Computed values

tetragonal BaRe4B4 in P4_2/n by r²SCAN, with independent particles → extinction coefficient k of the film at 193 nm 2.02, thin-film refractive index (n) at λ = 193 nm 1.99, thickness for OD 3 at 193 nm 52 nm
orthorhombic copper(II) niobate by r²SCAN+U with the gap of HSE06, with independent particles → extinction coefficient k of the film at 193 nm 1.38, thin-film refractive index (n) at λ = 193 nm 2.73
monoclinic Cs2In2TeS3 in C2/c by r²SCAN+rVV10 with the gap of HSE06, with independent particles → extinction coefficient k of the film at 193 nm 1.45, thin-film refractive index (n) at λ = 193 nm 2.39
KPt2O3 in R-3m by r²SCAN with the gap of HSE06, with independent particles → extinction coefficient k of the film at 193 nm 1.19, thin-film refractive index (n) at λ = 193 nm 1.75
cubic SrHoNiH5 in P2_13 by r²SCAN with the gap of HSE06, with independent particles → extinction coefficient k of the film at 193 nm 1.16, thin-film refractive index (n) at λ = 193 nm 2.11
rhombohedral Mg19Zn8N18 in R3m by r²SCAN with the gap of HSE06, with independent particles → extinction coefficient k of the film at 193 nm 1.41, thin-film refractive index (n) at λ = 193 nm 2.24
1:2 ordered perovskite barium magnesium niobium oxide by r²SCAN with the gap of HSE06, with independent particles → extinction coefficient k of the film at 193 nm 1.32, thin-film refractive index (n) at λ = 193 nm 2.43
Ca2La3Nb3O14 in P1 by r²SCAN with the gap of HSE06, with independent particles → extinction coefficient k of the film at 193 nm 1.17, thin-film refractive index (n) at λ = 193 nm 2.33